We ran DFT (r2SCAN) on Pt5Yb (#191) (+2.4% [0001] uniaxial strain) (remark: doubtful: two programs disagree under PBEsol) and found that its mean density of states in a window of roughly ±0.2 eV centred on EF is 0.594 states/eV per atom and its strain energy is 9.939 meV atom⁻¹.